Simulation summary

| formula | space group | case | theory | remark | unpaired electrons (charge +1) | unpaired electrons (charge 0) |
|---|---|---|---|---|---|---|
| ilmenite-type CuVO₃ | R3̄ | Cl(O) | r2SCAN with HSE06 band edges | further charges may be stable | 0.00 | 1 |